Simulation summary

Calculations on bismuth gallium aluminum oxide (Bi2GaAlO6) (P-6m2) with PBEsol yield a unit cell dimension a of 3.542 angstrom, a c lattice constant of 12.08 angstrom, a density of 7.728 g/cc and a mean nearest-neighbor separation of 1.992 angstrom.
With PBEsol, we obtain for yttrium scandium indium nitride (Y2Sc2InN5) (I4/mmm) a unit cell dimension a of 3.325 angstrom, a c lattice constant of 23.19 angstrom, a density of 5.863 g/cc, a mean nearest-neighbor separation of 2.263 angstrom, a shortest center-to-vertex distance in the Y coordination polyhedron of 2.298 angstrom and a d_max from Y to its first coordination shell of 2.516 angstrom.
With r²SCAN, we obtain for barium tungsten sulfide (Ba3WS6) (Fm-3m) (external pressure of 1.5 GPa) a unit cell dimension a of 10.42 angstrom, a density of 4.628 g/cc, a mean nearest-neighbor separation of 2.671 angstrom, a shortest center-to-vertex distance in the Ba coordination polyhedron of 2.857 angstrom, a d_max from Ba to its first coordination shell of 3.692 angstrom and a (V − V0)/V0 of -2.637 %.
Calculations on SrCaRu2O6 (I-42m) with r²SCAN yield a unit cell dimension a of 5.561 angstrom, a c lattice constant of 7.637 angstrom, a density of 5.987 g/cc, a mean nearest-neighbor separation of 2.059 angstrom, a shortest center-to-vertex distance in the Sr coordination polyhedron of 2.499 angstrom and a d_max from Sr to its first coordination shell of 3.036 angstrom.